Simulation summary

| compound | symmetry | case | theory | static permittivity, as AMSET was given it | polar phonon's effective energy [meV] |
|---|---|---|---|---|---|
| BaMg<sub>4</sub>SnSb<sub>2</sub> | No. 166 | temperature: 900, bands: hse06, carriers: electrons, doping: 19 | phonons at Γ and the response to a field (r2SCAN) | 16.9 | 23 |
| LiMoO<sub>2</sub> | No. 2 | temperature: 900, bands: hse06, carriers: holes, doping: 19 | phonons at Γ and the response to a field (r2SCAN) | 19.9 | 62 |
| chalcopyrite BeGeAs<sub>2</sub> | - | - | phonons at Γ and the response to a field (r2SCAN) | 12.2 | 34 |
| CsIr<sub>5</sub>S<sub>8</sub> | No. 12 | temperature: 600, bands: hse06, carriers: holes, doping: 19 | phonons at Γ and the response to a field (r2SCAN) | 17.3 | 11 |
| cinnabar-type mercury telluride | - | temperature: 600, bands: hse06, carriers: holes, doping: 19 | phonons at Γ and the response to a field (r2SCAN) | 28.9 | 9 |
| InO (indium monoxide) | No. 139 | - | phonons at Γ and the response to a field (r2SCAN) | 10.2 | 63 |
| Ga<sub>5</sub>Sb<sub>4</sub>P | No. 82 | temperature: 900, bands: hse06, carriers: electrons, doping: 19 | phonons at Γ and the response to a field (r2SCAN) | 15.7 | 32 |
| K<sub>2</sub>Hg<sub>3</sub>NiO<sub>6</sub> | No. 148 | temperature: 600, bands: hse06, carriers: electrons, doping: 19 | phonons at Γ and the response to a field (r2SCAN+U) | 8.1 | 36 |
| CuAuWTe<sub>4</sub> | No. 40 | - | phonons at Γ and the response to a field (r2SCAN) | 10.4 | 13 |
| GeI<sub>2</sub> (germanium diiodide) | No. 194 | temperature: 600, bands: hse06, carriers: electrons, doping: 19 | phonons at Γ and the response to a field (r2SCAN+D4) | 20.9 | 18 |
| sulvanite-type copper vanadium selenide | - | temperature: 300, bands: hse06, carriers: electrons, doping: 19 | phonons at Γ and the response to a field (r2SCAN) | 8.2 | 23 |
| PdBr<sub>2</sub> (palladium bromide) | No. 62 | - | phonons at Γ and the response to a field (r2SCAN) | 5.3 | 24 |
| CuZn<sub>2</sub>Au<sub>3</sub>Si<sub>2</sub>Te<sub>8</sub> | No. 81 | temperature: 600, bands: hse06, carriers: holes, doping: 19 | phonons at Γ and the response to a field (r2SCAN) | 17.0 | 11 |
| ScSiSe<sub>3</sub> | No. 148 | temperature: 300, bands: hse06, carriers: electrons, doping: 19 | phonons at Γ and the response to a field (r2SCAN+rVV10) | 11.6 | 35 |
| CdSb<sub>2</sub> | No. 98 | temperature: 600, bands: hse06, carriers: holes, doping: 19 | phonons at Γ and the response to a field (r2SCAN+rVV10) | 26.5 | 9 |
| WMoS<sub>4</sub> | No. 51 | temperature: 300, carriers: electrons, doping: 19 | phonons at Γ and the response to a field (r2SCAN+rVV10) | 11.2 | 43 |
| Te<sub>8</sub>S | No. 5 | temperature: 600, bands: hse06, carriers: holes, doping: 19 | phonons at Γ and the response to a field (r2SCAN) | 21.7 | 11 |
| GaGeAsTe | No. 160 | temperature: 300, bands: hse06, carriers: electrons, doping: 19 | phonons at Γ and the response to a field (r2SCAN+rVV10) | 12.0 | 27 |
| MgTe<sub>8</sub> | No. 5 | temperature: 600, bands: hse06, carriers: holes, doping: 19 | phonons at Γ and the response to a field (r2SCAN+rVV10) | 38.1 | 12 |
| CsInSb<sub>4</sub> | No. 62 | temperature: 300, bands: hse06, carriers: electrons, doping: 19 | phonons at Γ and the response to a field (r2SCAN) | 11.9 | 11 |
| RaBaCe<sub>2</sub>As<sub>4</sub> | No. 74 | temperature: 600, bands: hse06, carriers: holes, doping: 19 | phonons at Γ and the response to a field (r2SCAN+rVV10) | 30.2 | 23 |
| PbSnGeTe<sub>3</sub> | No. 8 | temperature: 600, bands: hse06, carriers: holes, doping: 19 | phonons at Γ and the response to a field (r2SCAN) | 83.7 | 15 |
| NaAgSbAs | No. 33 | temperature: 900, bands: hse06, carriers: electrons, doping: 19 | phonons at Γ and the response to a field (r2SCAN) | 17.2 | 13 |
| Ag<sub>2</sub>ScInTe<sub>4</sub> | No. 121 | temperature: 300, bands: hse06, carriers: holes, doping: 19 | phonons at Γ and the response to a field (r2SCAN+rVV10) | 10.8 | 19 |